We ran PET-OMAD-S (machine-learned potential) on YScAl2Ga2N6 [Pmm2] (remark: doubtful: the cell and its end members may not have kept one structure) and found that its E_mix (ref. YSc3Ga2N6 and YAl3Ga2N6, both Pmm2) is 1.382 meV atom⁻¹.